With HSE06, we obtain for a neutral missing Ni atom (VNi) in Hf2RhNiCu2Al2 [P-4m2, No. 115] (calculated in a cell of 32 atoms) an electronic DOS in a window of about ±0.4 eV centered on the Fermi energy of 0.410 states/eV per atom.